First-principles data

When Li2Mn3GaO8 in R-3m (at 16 GPa) is calculated with HSE06, the magnetic moment per atom is 0.6 μ_B/atom.
We ran PBEsol on CuAlCr4S8 in F-43m, cubic and found that its magnetic moment per atom is 0.9 μ_B/atom.
We ran SCAN on L12 Ni3Fe in Pm-3m, cubic and found that its magnetic moment per atom is 1.3 μ_B/atom. Experimentally, Ni3Fe (Pm-3m) has a saturation moment per atom of 1.22 μB (single crystal, 300 K, atomically ordered, volume magnetization).
When La3Fe5TiO14 in P321, trigonal is calculated with PBE+U, the magnetic moment per atom is 0.2 μ_B/atom.
When Ca2TiVO6 in P4/mmm, tetragonal is calculated with r2SCAN, the magnetic moment per atom is 0.1 μ_B/atom.
We ran PBEsol on LiScVS4 in P2/m, monoclinic (in the unit cell of LiScNbS4) and found that its magnetic moment per atom is 0.1 μ_B/atom.
We ran rSCAN on Ba2TiRuO6 in P4/mmm, tetragonal (under biaxial strain of +1.5% in the (100) plane) (remark: doubtful) and found that its magnetic moment per atom is 0.2 μ_B/atom.
We ran PBEsol on MnPd2Ge in Fm-3m, cubic (in the unit cell of MnCo2Ge) and found that its magnetic moment per atom is 0.9 μ_B/atom. In experiments on unstrained MnPd2Ge (L21, Fm-3m), the saturation moment per atom is 0.8 μB (spontaneous magnetisation at 4.2 or 5 K).
When MnCoAs6P2 in P-31c is calculated with PBE, the magnetic moment per atom is 0.1 μ_B/atom.
We ran PBE on NaEuZn2 in P4/mmm (remark: not the ground state) and found that its magnetic moment per atom is 1.8 μ_B/atom.
When TiV3O8 in P2/m, monoclinic (under biaxial strain of +1% in the (001) plane) is calculated with AM05, the magnetic moment per atom is 0.2 μ_B/atom.
We ran PBE on tetragonal perovskite SrRuO3 in I4/mcm, tetragonal and found that its magnetic moment per atom is 0.4 μ_B/atom. In the lab, SrRuO3 (orthorhombic perovskite, Pnma) shows a saturation moment per atom of 0.28 μB.
We ran PBE on BaSrRu2O6 in Amm2 (-0.75% biaxial strain in the (100) plane) and found that its magnetic moment per atom is 0.1 μ_B/atom.
When Ca3Gd2Al9 in R3m, rhombohedral is calculated with PBE+U, the magnetic moment per atom is 0.0 μ_B/atom.
When BaCrSb2 in I4/mmm, tetragonal (+1.5% [001] uniaxial strain, lateral dimensions fixed) is calculated with PBE, the magnetic moment per atom is 0.0 μ_B/atom.
We ran PBEsol on CrTiHfN3 in I4mm, tetragonal (shear strain of +6.75% between the [110] and [001] directions) and found that its magnetic moment per atom is 0.3 μ_B/atom.